DFT results

orthorhombic Cu2S4TiZn (space group Pmn2_1) by r2SCAN -> CBM effective mass 1.84 m0
yavapaiite-type BaO8P2Sn, [010] axis strained by -4.5%, remaining dimensions unchanged by PBE -> CBM effective mass 0.69 m0
Ge3Si13 (space group Pm), -1.5% biaxial strain in the (001) plane by PBE (remark: doubtful: the k-points may have missed a band edge, or a crossing of bands) -> CBM effective mass 0.39 m0
orthorhombic B2N3Sc (space group Amm2) by rev-vdW-DF2 -> CBM effective mass 1.03 m0
Mo4S4SeTe3 (space group Pm) by LDA (remark: doubtful) -> CBM effective mass 0.70 m0
trigonal C5Si3Ti2 (space group P3m1) by PBEsol (remark: doubtful) -> CBM effective mass 0.90 m0
Li3As (space group P6/mmm) by PBE (remark: doubtful) -> CBM effective mass 0.39 m0
O2Ti-II, [010] axis strained by +2%, remaining dimensions unchanged by PBEsol (remark: doubtful) -> CBM effective mass 1.93 m0; vs experiment: unstrained O2Ti (anatase, I41/amd): electron mass 1 m_e (single crystal)